Computed values

[rev-vdW-DF2] germanium(II) fluoride (GeF2) in Pnma, under uniaxial strain of +1.5% in the [010] direction: lattice constant a = 8.311 angstrom, b = 5.390 angstrom, lattice parameter c = 4.308 angstrom, theoretical density = 3.808 g cm⁻³, mean NN distance = 1.903 angstrom, minimum first-shell distance around F = 1.856 angstrom; vs experimental value: unstrained GeF2 (orthorhombic, P212121): density 3.64 g/cm³ (298 K)
[PBEsol] TiNi6Ir2Si3 in Pm: DOS within ~0.4 eV of EF = 0.475 states/eV per atom
[rVV10] ZnPb2Br6 in I4/mmm: theoretical density = 6.047 g cm⁻³, mean NN distance = 2.845 angstrom, lattice constant a = 5.162 angstrom, lattice parameter c = 19.77 angstrom, average first-shell bond length around the Br site = 3.280 angstrom
[optB88-vdW] Ge3Sc2Se3Te3 in C2/m: V/N = 26.4 Å3/atom
[PBE] AuIn2Sb2 in C2/c: formation enthalpy = -0.04 eV/atom
[vdW-DF-C09] InGaAsSb in Pmm2, shear strain of +2.25% between the [100] and [010] directions: strain energy per atom = 0.791 meV/atom, tangential stress = 0.390 GPa
[PBEsol+D3(BJ)] AlAuAsBr in R3m: formation enthalpy = -0.25 eV/atom
[r2SCAN] ordered HgTe0.5S0.5 in Cm: theoretical density = 7.614 g cm⁻³, lattice constant a = 7.661 angstrom, lattice parameter c = 7.256 angstrom, interaxial angle β in the conventional cell = 90.07 degrees, mean distance d_avg of the 4 nearest atoms from the Hg site = 2.715 angstrom